Computed values

bare (110)-oriented tantalum surface, Mg atom (in C10H8Mg; bonded to 7 C, and to 3 Ta of the surface) of reacted MgCp2 (split into C10H8Mg (on Ta) and 2 × H (on Ta)), coverage 0.81 per nm² / PBEsol ΔSCF on r²SCAN+rVV10 geometries (remark: its lab check passed, but had no case like this; its calibration, in a metal, may not carry over; other products may be lower) / core-level Mg 2p3/2 binding energy (from the Fermi level, calibrated to one measured line) 50.26 eV